crystal; system; method; remark; result
Si(100)(2×1)-H, one H atop each dimer atom; "etch step (*Si)2(*SiH)SiH + F2(g) → (*Si)2SiHF + *SiHF (F2 breaking the Si-Si dimer bond; doped with As; As in place of a subsurface Si, two bonds from the site), A = 1.18 nm² per surface cell"; r2SCAN+rVV10; -; "length of the new Si-F bond in the product (shorter of two) 1.60 Å; length of the new Si-F bond in the product (longer of two) 1.60 Å"
amorphous Si2N2O with 1.7 NH2, 3.4 OH and 3.4 NH per nm²; etch step (*NH)2(*O)Si(OH) + HF(g) → (*NH)2(*O)SiF + H2O(g) (HF replacing OH), at the Si that starts bonded to O at 1.62, O at 1.66, N at 1.70 and N at 1.73 Å, whose 1.62 Å bond breaks, 1.18 nm² cell; r2SCAN+rVV10; "its edge-sharing tetrahedra may be unusually reactive; one patch of a glass that a learned potential made; one site of one small amorphous model; the surface is metastable, as it has a lower form"; final-state length of the newly formed Si–F bond 1.59 Å
Si0.5Ge0.5(100)-(2×1), with one H on each dimer atom; etch step (*Ge)2(*GeH)SiF + HF(g) + H2O(g) → (*Ge)2SiF2 + *GeH2 + H2O(g) (HF breaking the Si-Ge dimer bond, with H2O as the proton's relay), site with one Si atom initially bonded to one F (1.61 Å) and three Ge (2.38, 2.39, 2.45 Å), 1.22 nm² surface cell; r2SCAN+rVV10; one random arrangement of the alloy; "product-state length of the new Si-F bond 1.60 Å; product-state length of the new Ge-H bond 1.52 Å"
a-Si3N4 with 4.3 NH2/nm² and 4.3 NH/nm²; etch step (*N)3Si(NH2) + HF(g) + HF(g) → (*N)2SiF(NH2) + *NH + HF(g) (HF breaking the Si-N back bond, with a second HF as the proton's relay), at the silicon atom originally bound to nitrogen at 1.72, 1.75, 1.77 and 1.77 Å, with the 1.77 Å bond being cleaved, 1.16 nm² slab model; r2SCAN+rVV10; "its edge-sharing tetrahedra may be unusually reactive; one patch of a glass that a learned potential made; one site of one small amorphous model; the surface is metastable, as it has a lower form"; "final-state length of the newly formed Si–F bond 1.60 Å; final-state length of the newly formed N–H bond 1.02 Å"
α-cristobalite SiO2(101) with 4.9 single silanols per nm²; "etch step (*O)2SiF2 + CF4(g) → (*O)SiF3 + *OCF3 (CF4 breaking the Si-O back bond; once the site has reacted with 1 HF), 1.63 nm² cell"; r2SCAN+rVV10; -; "final-state length of the newly formed Si–F bond 1.56 Å; final-state length of the newly formed O–C bond 1.35 Å"